Simulation summary

orthorhombic Ba2ZnAs2 in Cmc2_1, orthorhombic, for T = 600 K
functional: r²SCAN+rVV10
κL: 0.84 W m-1 K-1
lattice contribution to thermal conductivity in the isotopically pure limit: 0.84 W m-1 K-1
lattice thermal conductivity at a grain size of 100 nm: 0.72 W m-1 K-1
thermal diffusivity α (lattice only): 0.65 mm²/s
volumetric heat capacity at constant volume: 1.30 MJ/(m³ K)
heat-capacity-weighted anharmonic linewidth (% of frequency): 4.2

tetragonal MnCrAsO6 in P4_2nm, tetragonal, for T = 600 K
functional: r²SCAN+U
size of cubic forces relative to harmonic forces in per cent for classical thermal motion: 17
percent 4-phonon contribution to τ⁻¹ of heat-carrying phonons: 5
percentage contribution of tunneling to thermal conductivity: 5

tetragonal CsAs4F13 in I-4, tetragonal
functional: DFT (r2SCAN)
ordinary index of refraction no (E ⊥ c): 1.501
refractive index for light polarized along the c axis: 1.520

Heusler Co2MnSb
functional: DFT (r2SCAN)
position of the strongest Raman peak: 226 cm^-1

trigonal CsAu3Se2 in P-3m1, trigonal
functional: r²SCAN and r²SCAN+rVV10
ε∞: 6.09
ε_ionic: 2.03
refractive index n: 2.47
optical birefringence: 0.318
below-gap reflectance: 0.179
electronic contribution to the polarizability: 26.4 Å³ per formula unit

hexagonal Hg3AsS4Br in P6_3mc, hexagonal
functional: DFT (r2SCAN)
percentage change in lattice constant a for a volume change of 1%: 0.07
relative change in cell parameter c (%) for a relative volume change of 1%: 0.85

orthorhombic europium(II) sulfate (EuSO4) in Pnma, orthorhombic
functional: hybrid DFT (HSE06)
ε∞: 2.86
refractive index n: 1.69
optical birefringence: 0.017
below-gap reflectance: 0.066
electronic contribution to the polarizability: 7.03 Å³ per formula unit
measured: refractive index 1.67 (BaSO4 type, single crystal, at 589 nm, greatest principal value)

TlSmW2O8 in C2/c, at 600 K
functional: DFT (r2SCAN)
phonon frequency below which 50% of the heat is carried: 77 cm^-1
phonon frequency below which 90% of the heat is carried: 628 cm^-1

copper aluminate spinel
functional: DFT (r2SCAN)
remark: has imaginary modes; without LO-TO splitting
ω_max(Γ): 766 cm^-1

orthorhombic perovskite scandium chromite, O 1s core electrons
functional: r²SCAN+U
core-level binding energy referenced to the VBM: 528.87 eV

tetragonal lead tetrafluoride (PbF4) in I4/mmm, tetragonal
functional: r²SCAN and r²SCAN+rVV10
highest infrared-active longitudinal optical mode frequency: 635 cm^-1

Zn2TeO5 in C2/c
functional: DFT (r2SCAN)
Fröhlich polaron constant α of conduction electrons: 1.45
Eb (electron polaron): 85 meV
effective mass of the electron polaron: 0.36 mₑ
average LO phonon energy: 58 meV